{"formula": "Ca1 In2 Se4", "sg": "P-42m", "xc": "PBEsol+D3(BJ)", "remark": "doubtful", "hole mass (harmonic mean over directions) [m_e]": 1.436}
{"formula": "Cu2ZnSiS4", "sg": "Pc", "case": "-1.5% uniaxial strain along [100], other dimensions held", "xc": "r²SCAN", "hole mass (harmonic mean over directions) [m_e]": 0.859, "energy relative to the unstrained cell [meV/atom]": 2.455, "uniaxial stress, positive in tension [GPa]": -2.768}
{"formula": "As4 O7 S1", "sg": "P-1", "xc": "r²SCAN+D3(BJ)", "hole mass (harmonic mean over directions) [m_e]": 1.588}
{"formula": "Cd2 Cu1 Sc1 Te4", "sg": "I-42m", "xc": "LDA", "hole mass (harmonic mean over directions) [m_e]": 1.644}
{"formula": "Al8P7As", "sg": "Fmm2", "xc": "BLYP", "hole mass (harmonic mean over directions) [m_e]": 0.357}
{"formula": "Nb1 O5 V1", "sg": "P4/nmm", "xc": "TPSS", "remark": "doubtful", "hole mass (harmonic mean over directions) [m_e]": 2.060}
{"formula": "SnAl2O4", "sg": "Cmcm", "xc": "PBEsol+D3", "hole mass (harmonic mean over directions) [m_e]": 0.629}
{"formula": "Cl2 Cu1 H4 O2", "sg": "Pmna", "xc": "TASK", "remark": "doubtful", "hole mass (harmonic mean over directions) [m_e]": 3.549}
{"formula": "C₄H₆N₄O₃Se₂", "sg": "P-1", "xc": "r²SCAN+rVV10", "remark": "doubtful", "hole mass (harmonic mean over directions) [m_e]": 5.723}
{"formula": "SrAl2SnO6", "sg": "P-3m1", "xc": "r²SCAN+D3(BJ)", "remark": "doubtful", "hole mass (harmonic mean over directions) [m_e]": 3.656}
{"formula": "CHBr₃", "sg": "P6₃", "case": "at 8 GPa", "xc": "r²SCAN+D3(BJ)", "remark": "doubtful", "hole mass (harmonic mean over directions) [m_e]": 0.786}
{"formula": "C₃H₆O", "sg": "P2₁/c", "xc": "rVV10", "remark": "doubtful", "hole mass (harmonic mean over directions) [m_e]": 6.214}
{"formula": "Ag2 F5 In1", "sg": "Cmcm", "case": "+1% biaxial strain in the (010) plane, other dimensions held", "xc": "PBEsol", "hole mass (harmonic mean over directions) [m_e]": 3.207}
{"formula": "ordered Ba₀.₅Ca₀.₅Se₀.₅Te₀.₅", "sg": "Cm", "xc": "r²SCAN", "hole mass (harmonic mean over directions) [m_e]": 0.448, "energy relative to the R3m order [meV/atom]": 11.95}
{"formula": "POF", "sg": "P21", "xc": "HSE06+D3(BJ)", "remark": "doubtful", "hole mass (harmonic mean over directions) [m_e]": 1.087}
{"formula": "C₈H₁₂", "sg": "C2/c", "case": "at 6 GPa", "xc": "GLLB-SC", "hole mass (harmonic mean over directions) [m_e]": 4.994}